## cubic BaCaMgZn (space group F-43m), neutral Ba antisite on the Ca site (Ba_Ca), 32 atoms per supercell
r2SCAN results
average nearest-neighbor outward relaxation at the defect site: 0.133 Å
maximum host-atom displacement: 0.134 Å

## rhombohedral MgCd5S2Se4 (space group R3), substitutional As on the Se site (As_Se) (next to 3 Cd and 1 Mg), 1/8 substitution
PBEsol results
remark: doubtful: the moment doesn't fit the electron count, so bands are partly filled on this k-mesh
net spin magnetic moment per cell: 0.550 μ_B
largest atomic spin magnetic moment: 0.166 μ_B